Task: estimate the DFT (r2SCAN) result for tin-119 Mössbauer spectra of monoclinic In3Ga2Sn4 [No. 15].
Answer: mean isomer shift δ with respect to CaSnO3 or SnO2 2.47 mm/s

Task: estimate the r2SCAN+rVV10 result for tin-119 Mössbauer spectra of orthorhombic InSn4Te5 [No. 71].
Answer: mean isomer shift δ with respect to CaSnO3 or SnO2 3.44 mm/s

Q: What does DFT (r2SCAN) give for the 119Sn Mössbauer spectrum of CaNb6Sn6 [P6/mmm]?
A: The mean isomer shift δ with respect to CaSnO3 or SnO2 is 1.83 mm/s.

Task: estimate the r2SCAN+rVV10 result for tin-119 Mössbauer spectra of monoclinic Sn6SeS5 [No. 12].
Answer: mean isomer shift δ with respect to CaSnO3 or SnO2 3.77 mm/s